## borophosphosilicate glass with three B and two P to 14 Si (modelled as Si28B6P4O75), reaction P-O + HCl → P-Cl + H-O of one molecule with one P-O bond, at one 1.57 Å bond picked for a low transition state, with the attacked P bonded to 4 O, and the leaving O to 1 P and 1 Si at an angle of 151° to the bond, in the product
r2SCAN+rVV10 results
remark: the glass is a bond-switching model
net atomic charge on the attacked P (Bader): 3.58 e
QTAIM charge of the leaving O atom: -1.51 e
atoms-in-molecules (AIM) net charge of the molecule's chlorine: -0.61 e
transferred-H Bader charge: 0.70 e